Computed values

With DFT-PBE, we obtain for HfSi2O6 [C222] (+2.4% shear strain between [100] and [001]) (remark: doubtful) a hole effective mass (harmonic mean over directions) of 1.991 m_0.

Calculations on beta-Sn3N4 [P63/m] with DFT (LDA) yield a hole effective mass (harmonic mean over directions) of 3.488 m_0.

Calculations on InScYN3 [I4mm] with revPBE yield a hole effective mass (harmonic mean over directions) of 0.363 m_0.

Calculations on rhombohedral perovskite AlBiO3 (uniaxial strain ε = -2.4% along [0001]) with PW91 yield a hole effective mass (harmonic mean over directions) of 1.187 m_0.

With DFT-PBE, we obtain for TaScLa2O7 [Cmmm] (constrained to the La2LuTaO7 lattice) (remark: doubtful) a hole effective mass (harmonic mean over directions) of 1.497 m_0.

With GLLB-SC, we obtain for CuKBrI [R3m] (at a pressure of 1.5 GPa) (remark: doubtful) a hole effective mass (harmonic mean over directions) of 0.708 m_0.

With DFT-PBEsol, we obtain for HfO2 [P42/nmc] (-3.6% biaxial strain in the (100) plane, other dimensions held) (remark: doubtful) a hole effective mass (harmonic mean over directions) of 0.974 m_0.

With DFT (LDA), we obtain for ordered Sn0.2Si0.8C [P3m1] a hole effective mass (harmonic mean over directions) of 0.602 m_0.

Calculations on Sn2HfGeO8 [Pm] with PBE+U yield a hole effective mass (harmonic mean over directions) of 2.485 m_0.

Calculations on 4H-SiC [P63mc] (+1% biaxial strain in the (0001) plane) with revPBE yield a hole effective mass (harmonic mean over directions) of 0.595 m_0, an E_strain of 3.240 meV/atom and an average in-plane stress (tensile positive) of 5.432 GPa. As measured, unstrained SiC (4H, P63mc) has a hole mass of 1 m_e (density-of-states).

Calculations on ordered Sn0.5Si0.5O2 [F222] ((001)-plane biaxial strain: -2%) with PBE+D3(BJ) (remark: doubtful) yield a hole effective mass (harmonic mean over directions) of 2.055 m_0.

With DFT-PBEsol, we obtain for Pb2ZrTiO6 [Imm2] (+0.75% shear strain between [001] and [010]) a hole effective mass (harmonic mean over directions) of 0.531 m_0, an E_strain of -0.193 meV/atom and a tangential stress of -0.077 GPa.

With DFT-PBE, we obtain for an atomically thin sheet of ordered WS1.5Se0.5 (ε_biax = +4% in plane) a hole effective mass (harmonic mean over directions) of 1.339 m_0, an E_strain of 45.43 meV/atom and an avg. in-plane σ_2D (tension > 0) of 5.711 N/m.

Calculations on In2AsPO8 [C2] with DFT-PBEsol (remark: doubtful) yield a hole effective mass (harmonic mean over directions) of 4.994 m_0.

With r2SCAN+D4, we obtain for Cd2SSe [R3m] a hole effective mass (harmonic mean over directions) of 0.281 m_0.

With DFT-PBE, we obtain for Pt2CsSe3 [R-3m] (+1% (0001) biaxial strain, out-of-plane dimension fixed) a hole effective mass (harmonic mean over directions) of 1.001 m_0.

Calculations on Al2YLaO6 [I-42m] (uniaxial strain ε = -2.4% along [100]) with DFT-PBE yield a hole effective mass (harmonic mean over directions) of 0.965 m_0.

Calculations on ZnBe3O4 [Amm2] (uniaxial strain ε = +1.5% along [010]) with DFT (r2SCAN) yield a hole effective mass (harmonic mean over directions) of 1.387 m_0.

With mBJ, we obtain for InScO3 [R32] ((0001)-plane biaxial strain: +3%) a hole effective mass (harmonic mean over directions) of 2.843 m_0.

Calculations on Na3Li2F5 [R-3m] (+4.5% uniaxial strain along [0001]) with WC yield a hole effective mass (harmonic mean over directions) of 2.737 m_0.

Calculations on Mg2GeO4 [P-3m1] ((0001)-plane biaxial strain: -0.5%) with DFT-PBE (remark: doubtful) yield a hole effective mass (harmonic mean over directions) of 5.001 m_0.

Calculations on TaNb2VO10 [P-4] (-2.4% biaxial strain in the (001) plane) with DFT-PBEsol (remark: doubtful) yield a hole effective mass (harmonic mean over directions) of 1.744 m_0.

With DFT (r2SCAN), we obtain for GaY3O6 [R3] (remark: doubtful) a hole effective mass (harmonic mean over directions) of 2.721 m_0.

Calculations on AlB7N8 [Cmm2] (uniaxial strain ∥ [100]: -1.5%, transverse dimensions constant) with GFN1-xTB (tight binding) (remark: doubtful) yield a hole effective mass (harmonic mean over directions) of 1.024 m_0.

With DFT-PBEsol, we obtain for sillimanite (Al2SiO5) (uniaxial strain ∥ [001]: +2%, transverse dimensions constant) a hole effective mass (harmonic mean over directions) of 2.463 m_0 and an applied uniaxial stress (σ > 0 for tension) of 5.490 GPa.

Calculations on NaBrF [I4/mmm] with DFT-PBEsol yield a hole effective mass (harmonic mean over directions) of 1.025 m_0.

Calculations on MgCaNH [I-4m2] (constrained to the CaMgNF lattice) with DFT (r2SCAN) yield a hole effective mass (harmonic mean over directions) of 1.048 m_0.

Calculations on In4AlP5 [R3m] (-2% uniaxial strain along [0001]) with DFT-PBEsol yield a hole effective mass (harmonic mean over directions) of 0.186 m_0, an E_strain of 3.514 meV/atom and an applied uniaxial stress (σ > 0 for tension) of -2.276 GPa.

With DFT (LDA), we obtain for ordered Cd0.875Zn0.125S [P3m1] ((11-20)-plane biaxial strain: +0.8%) a hole effective mass (harmonic mean over directions) of 0.294 m_0, an E_strain of 0.869 meV/atom and an average in-plane stress (tensile positive) of 0.737 GPa.

Calculations on anatase TiO2 [I41/amd] (+2.4% biaxial strain in the (001) plane) with DFT-PBEsol yield a hole effective mass (harmonic mean over directions) of 1.374 m_0, an E_strain of 11.52 meV/atom and an average in-plane stress (tensile positive) of 7.071 GPa. In the lab, unstrained TiO2 (anatase, I41/amd) shows a hole mass of 0.8 m_e.

With rev-vdW-DF2, we obtain for GeScSb3Te7 [P3m1] a hole effective mass (harmonic mean over directions) of 0.126 m_0.

With DFT-PBE, we obtain for MgCdGe2O6 [R3] a hole effective mass (harmonic mean over directions) of 2.313 m_0.